First-principles data

HSE06 hybrid DFT predicts that Mg2Sc2Ti (I4/mmm) has a theoretical band gap of 0.0 eV. HSE06 hybrid DFT predicts that YLu5Ru4Ni2 (I4/mmm) (at 4.5 GPa) has a volume of 18 Å³/atom. PBEsol+DMFT predicts that MnSe5F (P1) has a maximum PM-phase persistent d-shell moment of 4.606 Bohr magnetons and a largest instantaneous d-shell magnetic moment of 4.642 Bohr magnetons. BEEF-vdW gives UPt2Sn (P63/mmc) (+1.6% biaxial strain in the (0001) plane) a magnetization M of 0.6 μB per atom. PET-MAD-S 1.6 (machine-learned potential) predicts that MgZnSeTe (R3m) has a GH of 19.67 GPa, a VRH-averaged elastic modulus E of 51.23 GPa, an elastic stiffness c11 of 70.22 GPa, an elastic stiffness c12 of 27.29 GPa, an elastic stiffness c13 of 26.74 GPa and an elastic stiffness c33 of 87.53 GPa. DFT (PBEsol) predicts that InF3 (R-3c) (+1.5% biaxial strain in the (0001) plane, other dimensions held) has a theoretical band gap of 4.1 eV. Experimentally, unstrained InF3 (R-3c) has a band gap of 8.2 eV. rev-vdW-DF2 gives C14H4S12 (P21) a direction-averaged hole mass mh (harmonic mean) of 1.222 m_0. r²SCAN+SOC gives Sc5Ag4Al (P4/mmm) a volume of 20 Å³/atom. HISS gives NiCo2HfO6 (R3) a theoretical band gap of 3.5 eV. DFT (PBEsol) gives Hf2Ga2C (R-3m) an incompressibility of 122 GPa. HSEsol predicts that SrAl2ZrO6 (P4/mmm) has a theoretical band gap of 3.0 eV. vdW-DF3-opt1 predicts that R-Nb2O5 (C2/m) (-1.2% uniaxial strain along [001]) has an average electron effective mass of 0.54 m_0. Experimentally, unstrained Nb2O5 (phase not stated) has an electron mass of 3 m_e (density-of-states). MACE-MPA-0 (machine-learned potential) gives K5PtAuO2 (P4/mmm) an elastic stiffness c44 of 7.54 GPa, a ν (Hill average) of 0.270, a polycrystalline longitudinal sound velocity of 2.993 km/s, a S-wave velocity of the polycrystalline material of 1.680 km/s and a ΘD (elastic) of 179.1 K. DFT (PBEsol) gives Rh7Ag (Fm-3m) a ν (Hill average) of 0.289, a polycrystalline longitudinal sound velocity of 5.961 km/s, a S-wave velocity of the polycrystalline material of 3.249 km/s and a ΘD (elastic) of 449.3 K. M06-SX predicts that CuCr5Se8 (F-43m) has a theoretical band gap of 0.0 eV. DFT (PBEsol) gives LuSbO4 (I41/a) a lowest optical phonon frequency at Γ (imaginary shown as negative) of 40.06 1/cm, an ε∞ (isotropic average) of 4.818, an orientationally averaged refractive index in the long-wavelength limit of 2.195 and a double refraction (ne − no) of -0.055.